Crystal & Symmetry & Case & Method & Remark & Result & measured \\
\hline
IrScSi3 & I4mm, No. 107 & on the lattice of LaIrSi3 & DFT-PBE & - & density of states N(E) averaged over approximately EF ± 0.2 eV 0.311 states/eV per atom & - \\
α-pentatantalum trisilicide & - & -1% biaxial strain in the (110) plane & DFT-r2SCAN & - & unit-cell parameter a 6.521 Å; lattice parameter c 11.75 Å; ρ 13.15 g/cm3; average nearest-neighbor distance ⟨dNN⟩ 2.546 Å; shortest center-to-vertex distance in the Ta coordination polyhedron 2.547 Å; maximum first-shell Ta–neighbour separation r_max 3.188 Å & unstrained Ta5Si3 (I4/mcm): density = 13.06 g/cm³ (X-ray); unstrained Ta5Si3 (T1, tetragonal, I4/mcm): a = 9.88 Å \\
ScIn3O6 & R3, No. 146 & - & DFT-PBE & - & unit-cell parameter a 5.508 Å; lattice parameter c 14.67 Å; ρ 6.273 g/cm3; average nearest-neighbor distance ⟨dNN⟩ 2.121 Å; shortest center-to-vertex distance in the O coordination polyhedron 2.084 Å; maximum first-shell O–neighbour separation r_max 2.298 Å & - \\
PdPtGeSi & Pm & -3.6% uniaxial strain along [001] & DFT-PBEsol & - & density of states N(E) averaged over approximately EF ± 0.4 eV 0.279 states/eV per atom & - \\
GaPd2RhV2 & P-3m1, No. 164 & - & DFT-PBE & - & enthalpy of formation -0.3 eV per atom & - \\
ReMo2WS8 & Pmm2, No. 25 & +1% uniaxial strain along [100] & r²SCAN+D3(BJ) & - & unit-cell parameter a 3.196 Å; unit-cell parameter b 12.27 Å; lattice parameter c 5.491 Å; ρ 6.310 g/cm3; average nearest-neighbor distance ⟨dNN⟩ 2.391 Å; shortest center-to-vertex distance in the Re coordination polyhedron 2.360 Å & - \\
NbNi3 & I4/mmm & at 6 GPa & DFT-PBEsol & - & unit-cell parameter a 3.561 Å; lattice parameter c 7.325 Å; ρ 9.614 g/cm3; average nearest-neighbor distance ⟨dNN⟩ 2.518 Å; mean Nb-site bond distance (CN = 12) 2.542 Å & NbNi3 (γ'' (body-centred tetragonal), I4/mmm) at ambient pressure: a = 3.624, c = 7.406 Å \\
ilmenite NaSbO3 & R-3 & +0.5% biaxial strain in the (0001) plane & DFT (LDA) & - & calculated VBM–CBM gap 2.5 eV & unstrained NaSbO3 (ilmenite, R-3): band gap = 3.6 eV \\
V7NiO12F4 & Cm & - & DFT-r2SCAN & - & largest on-site spin moment 1.800 μ_B & - \\
Ga4ScYN6 & Cm, No. 8 & - & SevenNet-l3i5 (machine-learned potential) & - & cell volume per atom 13 Å³ per atom & - \\
ZrWSeTe3 & P3m1, No. 156 & - & MS2 & doubtful: it includes the strain energy of another functional's geometry & enthalpy of formation -0.5 eV per atom & - \\
NbScSr2O6 & I4/m, No. 87 & -1.5% uniaxial strain along [100] & WC & - & strain energy 2.001 meV/atom; σ_uniaxial (tensile > 0) -3.294 GPa & - \\